First-principles data

BaMgRuGa2 (space group P4/mmm) | r2SCAN | zz component of the Ba electric-field-gradient tensor in its principal axis system -0.51 ×10²¹ V/m² | η_Q(Ba) 0.00 | size of the Ba NMR quadrupolar coupling C_Q 2.89 MHz | highest Ba NQR frequency 1.44 MHz | zz component of the Mg electric-field-gradient tensor in its principal axis system -4.38 ×10²¹ V/m² | η_Q(Mg) 0.00
MgZnAl2 (space group I4/mmm) | r2SCAN | spectral width of the hyperbolic regime 0.00 eV | interband ε_2 averaged over 800–2500 nm 47
Ca3ZnAl3 (space group C2/m) | r2SCAN | spectral width of the hyperbolic regime 0.00 eV | interband ε_2 averaged over 800–2500 nm 31
CrWMoO6 (space group P-31c) | r2SCAN+U | cell volume per atom 11.1 Å³/atom